DFT results

Tetrakis(dimethylamido)hafnium adsorbed on a full inhibitor layer of phenol (bound by phenol → C6H5O* + ½ H2; 2.5 per nm²), less one molecule per cell, on pristine Ru(0001) (cell footprint 1.57 nm²) was studied in r2SCAN+rVV10, where its shortest distance from the molecule's H to the surface's Ru equals 2.71 Å, its height of the precursor's Hf above the undisturbed layer's top heavy atom equals 3.1 Å and its net Bader charge of the adsorbed molecule equals 0.00 e.
Within r2SCAN+rVV10, H2 adsorbed on β-Si3N4(0001) with 6.0 OH and 6.0 NH per nm², carrying the product of O-H* + RuCp2 → O-Ru(C5H5)* + CpH (1.50 nm² cell) (remark: the slab has a lower form) is found to have a shortest distance from the molecule's H to the surface's Ru of 1.73 Å, an elongation of the molecule's most stretched H-H bond on adsorption of 15 % and a net Bader charge of the adsorbed molecule of -0.02 e.
Within r2SCAN+rVV10, H2 adsorbed on disordered RuO2 layer on Ru(0001), with 3.8 OH per nm² (a model of ruthenium's native oxide), carrying the product of O-H* + MoOF4 → O-MoOF3* + HF (cell footprint 1.57 nm²) (remark: one patch of a glass that a learned potential made) is found to have a shortest distance from the molecule's H to the surface's Ru of 2.89 Å and a net Bader charge of the adsorbed molecule of 0.01 e.